Computed values

DFT-PBEsol gives TaW3 (Pm-3n) (-2% biaxial strain in the (110) plane) a density of 18.85 g/cm³, a mean distance to the nearest neighbour of 2.594 Å, a shortest distance from W to its first shell of neighbours of 2.492 Å, a longest distance from W to its first shell of neighbours of 3.153 Å and a strain normal to the (110) plane of 2.132 %.
DFT-PBEsol predicts that CaHfAu2Sn4 (No. 123) has a density of 10.36 g/cm³, a mean distance to the nearest neighbour of 3.070 Å, a lattice constant a of 4.525 Å, a lattice constant c of 8.511 Å and a mean distance from the Au site to its 12 nearest neighbours of 3.138 Å.